DFT results

* reconstructed bare m-HfO2 (001), with O swapped for 2 Cl at 5.7 nm⁻², recoil ejection of HfCl4 from the surface, 3.703 eV recoil along the outward surface normal applied to HfCl4 as a unit, bridging ligands included, 1 Hf-O and 2 Cl-Hf surface bonds, Hf 1.98 Å beneath the topmost atom, 1.06 nm² supercell, T = 0 K, single MD trajectory: r²SCAN molecular dynamics (remark: may be off, as the trajectory didn't conserve energy well) magnetic moment within the HfCl4's atomic spheres (at 497.03 fs) 0.00 μB, magnetic moment within the HfCl4's atomic spheres (at 590.02 fs) 0.00 μB